crystal, space group, system, theory, calculated largest Eg near the Fermi energy [eV], calculated gap between the highest occupied and lowest unoccupied levels [eV]
germanium carbide (GeC), No. 10, "neutral germanium vacancy (site 1 of 2), 32-atom host supercell", HSE06+D3(BJ), 0.430, 0.430
Ta₄Co₅Sb₅, No. 82, "neutral cobalt vacancy (7-fold site), 28-atom host supercell", MS1, 0.784, 0.000